Task: estimate the BEEF-vdW result for aluminium (space group #166).
Answer: average DOS within approximately ±0.2 eV of the Fermi level 0.412 states/eV per atom and Fermi-surface average of v_F 12.47 10⁵ m/s

Task: estimate the AK13 result for MgPb3S4 (space group C2/m) (+2% biaxial strain in the (001) plane, other dimensions held).
Answer: conduction-band effective mass 0.42 mₑ

Task: estimate the HSE06 result for CsTlZn2P2 (space group P-3m1).
Answer: computed lowest direct band-gap energy E_dir 1.365 eV

Task: estimate the rVV10 result for Fe4IrPdGe2 (space group P-4m2).
Answer: average DOS within approximately ±0.2 eV of the Fermi level 0.610 states/eV per atom, spin polarization P close to the Fermi level -43.57 % and highest spin moment of any atom 2.627 μ_B

Task: estimate the PET-OMat-S (machine-learned potential) result for Mn₂Ni₃Ge (space group #194).
Answer: polycrystalline shear modulus in the Voigt-Reuss-Hill approximation 61.98 GPa, VRH Young's modulus 161.1 GPa, elastic stiffness coefficient c11 227.2 GPa, elastic stiffness coefficient c12 70.06 GPa, elastic stiffness coefficient c13 83.47 GPa and elastic stiffness coefficient c33 286.5 GPa

Q: What does r²SCAN give for PtPdIr6Si4 (space group Pm)?
A: The heat of formation is -0.51 eV/atom.

Task: estimate the rev-vdW-DF2 result for SrGe₂I₆ (space group #12) ((001) in-plane biaxial strain of -2%).
Answer: strain energy per atom 2.502 meV atom⁻¹ and mean biaxial stress (tension positive) -0.493 GPa

Q: What does MN15-L give for TiTa₂Mo₅ (space group #139)?
A: The average DOS within approximately ±0.2 eV of the Fermi level is 0.731 states/eV per atom.

Task: estimate the EAM (force field) result for Ni₅Pt₃ (space group #119) (remark: without LO-TO splitting).
Answer: highest optical phonon frequency at Γ 267 cm⁻¹

Task: estimate the SG4 result for Pt₇Al (space group #225) (remark: without LO-TO splitting).
Answer: highest optical phonon frequency at Γ 216 cm⁻¹

Task: estimate the SCAN+rVV10 result for Ca2ScNbO6 (space group Fm-3m).
Answer: hole effective mass m_h* harmonically averaged over directions 1.285 mₑ

Q: What does r²SCAN give for Cr₈Co (space group #139) (+2.4% [100] uniaxial strain, lateral dimensions fixed) (remark: doubtful)?
A: The computed VBM–CBM gap is 0.00 eV.

Task: estimate the r²SCAN result for epsilon-tantalum mononitride (space group #189) (ε_[11̄00] = +3%, uniaxial) (remark: doubtful: the average over energy may be far from the value at the Fermi level itself, and can even change the other way).
Answer: average DOS within approximately ±0.2 eV of the Fermi level 0.092 states/eV per atom

Task: estimate the HSE06 result for Ba₄SbTe₂I (space group #3).
Answer: relative energy E_rel (reference: I4/mmm ordering) -2.602 meV atom⁻¹

Q: What does PBEsol+DMFT give for MnCo₃ (space group #123)?
A: The largest long-lived d-shell local moment in the paramagnetic state is 3.089 μ_B and the largest instantaneous d-electron local moment is 3.362 μ_B.

Task: estimate the PBEsol result for IrPtPd4Au2 (space group I4/mmm) (remark: doubtful: the average over energy may be far from the value at the Fermi level itself, and can even change the other way).
Answer: average DOS within approximately ±0.2 eV of the Fermi level 1.282 states/eV per atom